Within GGA-PBEsol, La₅N₄Sb in C2/m ((010) plane strained biaxially by -1.5%) is found to have a volume of 22 Å³ per atom. Within DFT-LDA, 3R-WS₂ in R3m (strained +3.6% in shear between [11̄00] and [0001]) is found to have an energy relative to the unstrained cell of 1.605 meV/atom and a shear stress of 0.874 GPa.